First-principles data

## ordered In0.5Ga0.5S (No. 160), freestanding sheet, 1L
LDA results
cleavage energy: 0.24 J/m²

## Ge2 Ni1 Pd1, film with its surfaces parallel to the (100) planes, film thickness ~9 Å, plane indexed on the ordered lattice
PBE results
vacuum work function: 4.39 eV

## Hf3 Se8 V1 (No. 12), freestanding sheet, 1L
PBE+rVV10L results
remark: doubtful: it includes the strain energy of another functional's geometry
formation energy from the elements: -1.05 eV per atom

## ordered Zr0.5Ti0.5N (No. 166)
LDA results
V/N: 10.3 A^3/atom

## MgScB4 (Pmmm), neutral B interstitial, 24-atom cell, from the pure elements
MACE-MPA-0 (machine-learned potential) results
formation enthalpy: 3.38 eV

## Al3 B1 Ga2 In3 N12 Sc3 (No. 143)
r²SCAN results
V/N: 12.3 A^3/atom

## CsGaS2-mC16 (No. 15)
PBEsol+D3 results
remark: doubtful: it includes the strain energy of another functional's geometry
formation energy from the elements: -1.27 eV per atom

## ordered Hf0.5Ti0.5O2 (No. 88)
revPBE results
remark: doubtful: it includes the strain energy of another functional's geometry
formation energy referenced to the P42/nmc phases of HfO2 and TiO2: -56.40 meV per atom

## dolomite CaMgC2O6 (R-3), neutral Mg vacancy, 40-atom cell, from the pure elements
MACE-MPA-0 (machine-learned potential) results
formation enthalpy: 7.99 eV

## diamond (carbon), neutral interstitial Li atom, 32-atom supercell, elemental reference states
PET-OMat-S+D3(BJ) (machine-learned potential) results
formation enthalpy: 4.02 eV

## ordered Mg0.5Zn0.5H2O2, neutral O vacancy (2-fold site) in a sheet, simulation box of 20 atoms
PBE results
remark: doubtful
VBM depth below vacuum: 4.14 eV

## Sn2GeSi, (010) film, about 8 Å thick (on the ordered crystal's own axes), with Pb for the outermost Ge
r²SCAN results
density of states N(E) averaged over approximately EF ± 0.2 eV: 0.432 states/eV per atom

## ordered Ta0.5Nb0.5N (No. 187), neutral Nb vacancy, 36-atom supercell, elemental reference states
MACE-MPA-0 (machine-learned potential) results
formation enthalpy: 2.18 eV

## BaCaTi2O6 (Amm2), F substituting for O (3-fold site), 1 in 18
PBEsol results
calculated largest spacing between adjacent energy levels near the Fermi level: 1.977 eV
calculated gap between the highest occupied and lowest unoccupied levels: 0.000 eV

## C1 Ru1 S1 (No. 31)
PBE results
V/N: 11.9 A^3/atom

## cubic indium mononitride, (1 1 0)-oriented surface, thickness t = 8.9 Å
HSE06 results
calculated VBM–CBM gap: 1.11 eV
observed: bulk InN (zincblende, F-43m): band gap 0.61 eV (direct)

## CrB-type calcium monosilicide
LDA results
density of states N(E) averaged over approximately EF ± 0.2 eV: 0.468 states/eV per atom
average band velocity magnitude at EF: 3.694 10⁵ m/s

## Al3 Ge1 Hf8 (No. 89), Al-site In (site 2 of 3), 1-in-6 replacement
SevenNet-0 (machine-learned potential) results
substitutional energy: 1.12 eV

## W2SSe3 (P2/m), sheet, 1 layer
PBE results
remark: doubtful
VBM depth below vacuum: 4.97 eV

## Ti3CN2 (P-3m1), (10-10) surface, 10.5 Å film
r²SCAN results
vacuum work function: 3.93 eV

## Ca1 Cu4 Ge4 La1 (No. 12)
PBE results
lattice constant a: 11.10 Å
unit cell dimension b: 4.204 Å
length of lattice vector c: 8.383 Å

## SiSn (Pmma), S substituting for Sn, 1 in 16
r²SCAN results
substitutional energy: -0.78 eV

## zincite (zinc monoxide)
revPBE results
calculated largest spacing between adjacent energy levels near the Fermi level: 1.141 eV
calculated gap between the highest occupied and lowest unoccupied levels: 1.141 eV
observed: band gap 3.2 eV (bulk)

## Hf1 O4 Sn1 (No. 141)
PBEsol results
max. Γ phonon freq. (computed cell): 838.4 cm^-1

## L10 NiFe (No. 123)
LDA results
density of states N(E) averaged over approximately EF ± 0.2 eV: 0.727 states/eV per atom
average band velocity magnitude at EF: 3.930 10⁵ m/s
spin polarisation of the electronic states near the Fermi level: -14.14 %
highest spin moment of any atom: 2.396 μ_B
observed: Fe0.5Ni0.5 (alloy, Fm-3m): ordered moment 2.54 μB (single crystal, for Fe, 300 K, disordered, neutron scattering)

## C1 Si5 (No. 156), neutral Si vacancy (site 2 of 5), simulation box of 24 atoms
LDA results
remark: doubtful
density of states N(E) averaged over approximately EF ± 0.4 eV: 0.239 states/eV per atom

## tetragonal BaO2 (I4/mmm), Cl substituting for O, 6.25% Cl
PBE results
total spin magnetic moment of the cell: 1 μ_B
highest spin moment of any atom: 0.208 μ_B

## ordered Sn0.1Si0.9 (No. 160), Sn-site Al, 1-in-4 replacement
r²SCAN results
remark: doubtful: the moment doesn't fit the electron count, so bands are partly filled on this k-mesh
total spin magnetic moment of the cell: 0.556 μ_B
highest spin moment of any atom: 0.042 μ_B

## ordered Ge0.5Sn0.5S0.5Se0.5 (No. 160), (11-20)-oriented surface, thickness t = 6.0 Å
HSE06@PBE results
calculated VBM–CBM gap: 1.31 eV

## Sr3Nb2TiO9 (P-3m1), neutral Nb vacancy, 30-atom cell
PBE results
density of states N(E) averaged over approximately EF ± 0.4 eV: 0.200 states/eV per atom

## Cr (Im-3m)
PBE results
remark: doubtful
lattice constant a: 2.846 Å
density: 7.494 g/cm³
⟨dNN⟩: 2.464 Å
mean bond length at the Cr site for 8-fold coordination: 2.464 Å
observed: a = 2.884 Å (bcc, X-ray diffraction), density 7.15 g/cm³ (bcc, 293 K)

## Ge3 Pb1 Si2 Sn6 (No. 5)
PET-OMat-S (machine-learned potential) results
V/N: 30.8 A^3/atom